Sc4S3O3 [#5] was studied in LDA, where its calculated minimum direct band gap equals 2.352 eV.
Within HSEsol, BeZn3S4 [#215] is found to have a calculated energy gap of 3.88 eV.